Simulation summary

* Ba₃CoRu₂O₉ (No. 63), (010) face, terminated by a half-occupied layer of Ba₂Co₂, with O beneath: r2SCAN+U sphere-integrated magnetisation of the outermost cobalt atoms 2.32 μ_B, sphere-integrated magnetisation of the outermost ruthenium atoms 1.36 μ_B
* AgIn₅S₈ (No. 216), N on the S site, site 16e at 0.38 0.38 0.38, in the growth that favours it most: r2SCAN with HSE06 band edges defect formation energy at the valence band maximum (q = +3) 2.46 eV, defect formation energy at the valence band maximum (q = +2) 2.54 eV, defect formation energy at the valence band maximum (q = 0) 3.47 eV, defect formation energy at the valence band maximum (q = -1) 3.65 eV
* Cu₃Nb₂O₈ (No. 2), single Cu ↔ Nb site swap, charge: 0: DFT (r2SCAN) E_f (close antisite pair) 2.27 eV
* CuCoO₃ (No. 148), (01-12) face, terminated by 2 O, with CuCo beneath: r2SCAN+U computed surface bandgap Eg 0.28 eV
* cubic AlAs, O–C complex (O_As–C_As): hybrid DFT (HSE06) total magnetisation (charge state 0) 0 μ_B, total magnetisation (charge state -2) 0 μ_B
* Ga₄SbAs₃ (No. 215), Sb-on-Ga antisite, in the growth that favours it most: r2SCAN+rVV10 with HSE06 band edges (remark: further charges may be stable) defect formation energy at the valence band maximum (q = +2) 0.95 eV, defect formation energy at the valence band maximum (q = +1) 1.27 eV, defect formation energy at the valence band maximum (q = 0) 1.87 eV
* K3AlP2 (P-1), O on P's site, site 2i at 0.28 0.78 0.86, in the growth that favours it most: r2SCAN+rVV10 with HSE06 band edges (remark: further charges may be stable) formation energy with the Fermi level at midgap 0.64 eV
* CuMnFeS₄ (No. 91), (001) face, Cu-terminated, with S beneath: DFT (r2SCAN) work function Φ 5.71 eV
* CuBSe2 (Pna21), Br on Se's site, site 4a at 0.06 0.6 0.66: hybrid DFT (HSE06) trap level Et − Ev (0/+1) 1.38 eV, trap depth Ec − Et (0/+1) 1.22 eV, trap level Et − Ev (−1/0) 2.02 eV, trap depth Ec − Et (−1/0) 0.58 eV
* corundum (Al₂O₃), Zn–Mg complex (Zn_Al–Mg_Al): PBE0 trap level Et − Ev (0/+1) 0.78 eV, trap level Et − Ev (−1/0) 1.29 eV, trap level Et − Ev (−2/−1) 2.02 eV
* Y4GeO8 (Pnma), (110) surface, ending in YO over O, from the bulk band edges: DFT (r2SCAN) electron affinity 0.52 eV
* ZnₓFe₁₋ₓCr₂O₄ (x = 0.25) (No. 227), substitutionally disordered alloy: r2SCAN+U mixing enthalpy ΔH_mix 1.8 meV atom⁻¹, alloy interaction parameter 0.068 eV per shared site, spin magnetisation per atom 0.43 μB per atom, ρ_calc 5.10 g/cm^3, relative volume deviation from Vegard's law 0.1 %